Computed values

[r2SCAN] Al3HfN3Zr5 [Cm, no. 8]: mass per unit volume = 6.433 g/cm3, mean nearest-neighbour (NN) spacing = 2.427 Å, a = 5.577 Å, unit-cell parameter b = 9.658 Å, length of lattice vector c = 7.495 Å, lattice parameter β (conventional cell) = 104.4 deg
[PBEsol] Al2RuW [Cmcm, no. 63]: mass per unit volume = 9.847 g/cm3, mean nearest-neighbour (NN) spacing = 2.645 Å, a = 5.961 Å, unit-cell parameter b = 8.940 Å, length of lattice vector c = 4.289 Å, mean distance d_avg of the 12 nearest atoms from the Al site = 2.740 Å
[PBEsol] Y3Sc2GaN6 [P3m1]: mass per unit volume = 5.691 g/cm3, mean nearest-neighbour (NN) spacing = 2.299 Å, a = 3.292 Å, length of lattice vector c = 15.87 Å, mean distance d_avg of the 6 nearest atoms from the Ga site = 2.225 Å
[r2SCAN] VPbO2 [R-3m]: mass per unit volume = 8.308 g/cm3, mean nearest-neighbour (NN) spacing = 2.153 Å, a = 3.116 Å, length of lattice vector c = 20.69 Å, mean distance d_avg of the 2 nearest atoms from the Pb site = 2.470 Å
[r2SCAN+rVV10] ordered Cd0.5Hg0.5Se [R3m, no. 160]: mass per unit volume = 6.586 g/cm3, mean nearest-neighbour (NN) spacing = 2.576 Å, a = 4.401 Å, length of lattice vector c = 21.24 Å, mean distance d_avg of the 4 nearest atoms from the Cd site = 2.763 Å
[PBEsol] rutile iron dioxide (remark: not the ground state; doubtful): mass per unit volume = 5.735 g/cm3, mean nearest-neighbour (NN) spacing = 1.830 Å, a = 4.242 Å, length of lattice vector c = 2.827 Å, average first-shell bond length around the O site = 1.830 Å
[r2SCAN] CsRb3Na2P2 [P3m1]: mass per unit volume = 2.934 g/cm3, mean nearest-neighbour (NN) spacing = 3.312 Å, a = 5.295 Å, length of lattice vector c = 11.59 Å, mean nearest-neighbour (NN) distance of rubidium for a coordination number of 11 = 3.631 Å, mean nearest-neighbour (NN) distance of cesium for a coordination number of 11 = 3.729 Å
[r2SCAN+D3(BJ)] TiZr2S6 [C2/m]: mass per unit volume = 3.616 g/cm3, mean nearest-neighbour (NN) spacing = 2.484 Å, a = 13.15 Å, unit-cell parameter b = 3.591 Å, length of lattice vector c = 8.505 Å, lattice parameter β (conventional cell) = 104.9 deg
[r2SCAN] OTl [I4/mmm, no. 139]: mass per unit volume = 9.018 g/cm3, mean nearest-neighbour (NN) spacing = 2.295 Å, a = 4.064 Å, length of lattice vector c = 9.830 Å, mean distance d_avg of the 4 nearest atoms from the Tl site = 2.295 Å
[r2SCAN] OSeSi [I2_12_12_1, no. 24]: mass per unit volume = 3.293 g/cm3, mean nearest-neighbour (NN) spacing = 1.846 Å, a = 4.809 Å, unit-cell parameter b = 6.061 Å, length of lattice vector c = 8.516 Å, mean nearest-neighbour (NN) distance of oxygen for a coordination number of 2 = 1.639 Å
[r2SCAN] N6Nb5Ta [P-62m, no. 189]: mass per unit volume = 9.481 g/cm3, mean nearest-neighbour (NN) spacing = 2.201 Å, a = 5.138 Å, length of lattice vector c = 5.588 Å, mean nearest-neighbour (NN) distance of niobium for a coordination number of 6 = 2.214 Å, mean nearest-neighbour (NN) distance of tantalum for a coordination number of 6 = 2.193 Å
[r2SCAN] C2GaKO6 [R-3, no. 148]: mass per unit volume = 3.201 g/cm3, mean nearest-neighbour (NN) spacing = 1.495 Å, a = 4.748 Å, length of lattice vector c = 18.24 Å, mean distance d_avg of the 6 nearest atoms from the Ga site = 1.972 Å
[r2SCAN] ordered Ti4Zn0.5Cd0.5 [Cmmm, no. 65]: mass per unit volume = 5.418 g/cm3, mean nearest-neighbour (NN) spacing = 2.875 Å, a = 4.066 Å, unit-cell parameter b = 20.79 Å, length of lattice vector c = 4.066 Å, mean nearest-neighbour (NN) distance of zinc for a coordination number of 12 = 2.910 Å
[r2SCAN+D3(BJ)] Cl4Se3TeZr2 [Cm, no. 8]: mass per unit volume = 4.401 g/cm3, mean nearest-neighbour (NN) spacing = 2.498 Å, a = 6.503 Å, unit-cell parameter b = 12.34 Å, length of lattice vector c = 7.010 Å, lattice parameter β (conventional cell) = 112.5 deg
[r2SCAN] PdTi2 [P4/nmm, no. 129]: mass per unit volume = 6.886 g/cm3, mean nearest-neighbour (NN) spacing = 2.680 Å, a = 3.192 Å, length of lattice vector c = 9.569 Å, mean distance d_avg of the 8 nearest atoms from the Ti site = 2.785 Å
[r2SCAN] CdInPSe [R3m, no. 160]: mass per unit volume = 5.148 g/cm3, mean nearest-neighbour (NN) spacing = 2.573 Å, a = 4.230 Å, length of lattice vector c = 21.06 Å, mean distance d_avg of the 4 nearest atoms from the Se site = 2.661 Å
[r2SCAN] Sc2TiZn [P4/mmm, no. 123]: mass per unit volume = 4.293 g/cm3, mean nearest-neighbour (NN) spacing = 2.942 Å, a = 3.161 Å, length of lattice vector c = 7.867 Å, mean distance d_avg of the 12 nearest atoms from the Ti site = 3.088 Å
[r2SCAN] B2CCaPt2 [I4/mmm, no. 139]: mass per unit volume = 9.935 g/cm3, mean nearest-neighbour (NN) spacing = 1.933 Å, a = 3.825 Å, length of lattice vector c = 10.60 Å, mean distance d_avg of the 4 nearest atoms from the Ca site = 2.705 Å
[r2SCAN+rVV10] Sc2Se2Te [R-3m, no. 166]: mass per unit volume = 4.732 g/cm3, mean nearest-neighbour (NN) spacing = 2.697 Å, a = 3.975 Å, length of lattice vector c = 28.89 Å, mean distance d_avg of the 6 nearest atoms from the Sc site = 2.822 Å
[r2SCAN] RbSbTe2 [R3m]: mass per unit volume = 5.072 g/cm3, mean nearest-neighbour (NN) spacing = 3.249 Å, a = 4.502 Å, length of lattice vector c = 25.87 Å, mean distance d_avg of the 6 nearest atoms from the Rb site = 3.680 Å
[r2SCAN] Ga4P2AsSb [I-42m]: mass per unit volume = 4.888 g/cm3, mean nearest-neighbour (NN) spacing = 2.431 Å, a = 5.672 Å, length of lattice vector c = 11.35 Å, mean distance d_avg of the 4 nearest atoms from the Ga site = 2.459 Å
[rVV10] Ge2S7Se3Sn3 [P3m1, no. 156]: mass per unit volume = 4.580 g/cm3, mean nearest-neighbour (NN) spacing = 2.605 Å, a = 3.711 Å, length of lattice vector c = 29.27 Å, mean distance d_avg of the 6 nearest atoms from the Ge site = 2.584 Å
[r2SCAN] Au5V [P4/mmm, no. 123] (remark: not the ground state; doubtful): mass per unit volume = 17.06 g/cm3, mean nearest-neighbour (NN) spacing = 2.798 Å, a = 2.856 Å, length of lattice vector c = 12.36 Å, mean distance d_avg of the 12 nearest atoms from the Au site = 2.896 Å
[r2SCAN] Cd2HgSeTe2 [P3m1]: mass per unit volume = 6.338 g/cm3, mean nearest-neighbour (NN) spacing = 2.756 Å, a = 4.547 Å, length of lattice vector c = 11.12 Å, mean distance d_avg of the 4 nearest atoms from the Hg site = 2.782 Å
[r2SCAN] As3BiCd4K2Na2 [I4mm, no. 107]: mass per unit volume = 5.076 g/cm3, mean nearest-neighbour (NN) spacing = 2.988 Å, a = 6.476 Å, length of lattice vector c = 15.72 Å, mean nearest-neighbour (NN) distance of bismuth for a coordination number of 4 = 2.989 Å, mean nearest-neighbour (NN) distance of arsenic for a coordination number of 4 = 2.815 Å
[PBEsol] ordered Si0.5Ge0.5 [I2_12_12_1, no. 24]: mass per unit volume = 3.929 g/cm3, mean nearest-neighbour (NN) spacing = 2.379 Å, a = 5.543 Å, unit-cell parameter b = 5.543 Å, length of lattice vector c = 11.08 Å, mean distance d_avg of the 2 nearest atoms from the Ge site = 2.399 Å
[r2SCAN] N2NbZr [Pmmn, no. 59]: mass per unit volume = 7.738 g/cm3, mean nearest-neighbour (NN) spacing = 2.226 Å, a = 3.175 Å, unit-cell parameter b = 4.512 Å, length of lattice vector c = 6.356 Å, mean distance d_avg of the 6 nearest atoms from the Nb site = 2.245 Å
[PBEsol] zinc telluride [R3m, no. 160]: mass per unit volume = 5.743 g/cm3, mean nearest-neighbour (NN) spacing = 2.625 Å, a = 4.286 Å, length of lattice vector c = 63.14 Å, mean distance d_avg of the 4 nearest atoms from the Te site = 2.627 Å; vs experimental value: ZnTe (F-43m): density 5.636 g/cm³ (300 K)
[PBEsol] Cl2Fr2I3Na3 [Cm, no. 8]: mass per unit volume = 4.263 g/cm3, mean nearest-neighbour (NN) spacing = 3.046 Å, a = 16.25 Å, unit-cell parameter b = 4.856 Å, length of lattice vector c = 11.54 Å, lattice parameter β (conventional cell) = 124.3 deg
[r2SCAN] TaAu [P4/mmm], 3 + 3 superlattice: mass per unit volume = 17.84 g/cm3, mean nearest-neighbour (NN) spacing = 2.840 Å, a = 3.389 Å, length of lattice vector c = 9.190 Å, mean nearest-neighbour (NN) distance of tantalum for a coordination number of 8 = 2.838 Å, mean nearest-neighbour (NN) distance of gold for a coordination number of 8 = 2.850 Å
[HSE06] tetragonal Ag2CdI4 [I-42m, no. 121]: mass per unit volume = 4.971 g/cm3, mean nearest-neighbour (NN) spacing = 2.833 Å, a = 6.605 Å, length of lattice vector c = 12.80 Å, mean distance d_avg of the 4 nearest atoms from the Cd site = 2.821 Å
[r2SCAN] AlCuW [Fmmm, no. 69]: mass per unit volume = 10.70 g/cm3, mean nearest-neighbour (NN) spacing = 2.490 Å, a = 4.776 Å, unit-cell parameter b = 7.799 Å, length of lattice vector c = 9.140 Å, mean distance d_avg of the 13 nearest atoms from the W site = 2.818 Å